First-principles data

α-NaAlO2 | DFT (r2SCAN) | C11 354 GPa | C12 98.2 GPa | C13 45.8 GPa | C33 283 GPa | C44 79.3 GPa | C14 1.2 GPa
InSn2Bi (space group P4/mmm) | r2SCAN+rVV10 | C11 53.3 GPa | C12 50.3 GPa | C13 49.3 GPa | C33 58.3 GPa | C44 14.5 GPa | C66 11.0 GPa